Task: estimate the r²SCAN+rVV10 result for PdZrCl₆ (C2/m).
Answer: net magnetic moment 0.00 μB per atom

Task: estimate the r²SCAN, of the electrons alone, at long wavelengths result for Na₃Li₄Mg₃Cl₁₃ (P6₃).
Answer: refractive index 1.536 and birefringence 0.006

Task: estimate the r²SCAN+rVV10 result for HgPdCl₆ (R3̄c).
Answer: density 4.67 g/cm³, energy above competing phases 35 meV/atom and cohesive energy 2.24 eV/atom

Task: estimate the r2SCAN result for Nb₆Cu₄Ga₃ (P2₁2₁2₁).
Answer: lowest plasma frequency of any direction 0.94 eV, highest plasma frequency of any direction 1.62 eV, resistivity times mean free path 41.3 10⁻¹⁶ Ω m², resistivity times mean free path, along the best axis 28.2 10⁻¹⁶ Ω m², resistivity times mean free path, along the worst axis 72.0 10⁻¹⁶ Ω m² and root-mean-square Fermi velocity 1.29 10⁵ m/s

Q: What does r²SCAN+D4 give for W3MoSe4S4 (P-6m2)?
A: The formation energy is -0.79 eV per atom.

Task: estimate the r²SCAN, for the best-conducting or the mean polarisation result for Rb₆HCl₃ (P3m1).
Answer: photon energy at which transitions between bands give an ε2 of 1 for the best-conducting or the mean polarisation 4.69 eV and energy of the lowest plasmon for the best-conducting or the mean polarisation 1.60 eV

Task: estimate the HSE06 result for La₃CuGeS₇ (P6₃).
Answer: theoretical least direct gap 2.92 eV
When it is measured, the band gap is 2.57 eV (hexagonal, approximate).

Task: estimate the HSE06 result for WTeO5 (P21).
Answer: theoretical band gap 3.93 eV

Q: What does HSE06 give for AlOCl (Pca2₁)?
A: The theoretical least direct gap is 5.62 eV.

Task: estimate the r²SCAN+rVV10 result for Rb2HgS2 (I4/mmm).
Answer: density 3.93 g/cm³, energy above competing phases 6 meV/atom and cohesive energy 2.70 eV/atom

Task: estimate the r²SCAN+rVV10, averaged at 300 K result for VOBrCl (C2).
Answer: mean hole mass 19.68 mₑ

Q: What does r2SCAN give for GeICl (Pnma)?
A: The electronic permittivity is 5.54.

Q: What does r2SCAN give for LaMoN₃ (R3c)?
A: The formation energy is -1.10 eV per atom.

Q: What does HSE06 give for LiSbSe₂ (Fdd2)?
A: The volume is 23.6 Å³ per atom.

Task: estimate the PBEsol, from the optical spectrum result for Y₂Mo₃Sn₄ (Immm) (wavelength: 250, thickness: 10).
Answer: plasma energy of the free electrons 2.91 eV

Q: What does r2SCAN give for NaICl₄ (P4/mcc)?
A: The density is 2.75 g/cm³, the energy above competing phases is 66 meV/atom and the cohesive energy is 2.08 eV/atom.

Q: What does r2SCAN give for Y2ZrO5 (P-1)?
A: The density is 5.33 g/cm³ and the cohesive energy is 7.35 eV/atom.

Q: What does HSE06 give for PdPtGe₂Se₂ (P2₁)?
A: The theoretical band gap is 0.41 eV.

Q: What does anisotropic Eliashberg theory in PBEsol give for cubic Laves phase LaIr₂?
A: The superconducting temperature by anisotropic Eliashberg theory is 0.0 K.
As measured, it has a superconducting temperature of 0.48 K.

Q: What does Boltzmann equation in PET-MAD, on a structure that the potential relaxed and DFT didn't give for CaYPS (R3m) (temperature: 300)?
A: The mean lattice thermal conductivity at 300 K by the Boltzmann equation in a learned potential is 7.12 W/(m K), the lattice thermal conductivity in its best direction at 300 K by the Boltzmann equation in a learned potential is 7.88 W/(m K), the lattice thermal conductivity in its worst direction at 300 K by the Boltzmann equation in a learned potential is 5.60 W/(m K), the ratio of the best direction's lattice thermal conductivity to the worst's at 300 K by the Boltzmann equation in a learned potential is 1.41, the mean lattice thermal conductivity with one isotope of each element at 300 K by the Boltzmann equation in a learned potential is 7.24 W/(m K) and the mean width of the phonons, as a share of their frequency, at 300 K by the Boltzmann equation in a learned potential is 1.0 %.

Task: estimate the r2SCAN result for Y₂AlNbO₇ (Cm).
Answer: volume 14.6 Å³ per atom

Task: estimate the r²SCAN+rVV10, from the optical spectrum result for PdPtTe₄ (P2/m).
Answer: plasma energy of the free electrons 4.42 eV

Q: What does PET-OMAD, Reuss's bound at 300 K (on a structure that the potential relaxed and DFT didn't) give for SrPdPt (Imma)?
A: The Reuss bulk modulus at 300 K by a learned potential is 103 GPa.

Q: What does HSE06 give for InSBr (R3m)?
A: The theoretical least direct gap is 3.21 eV.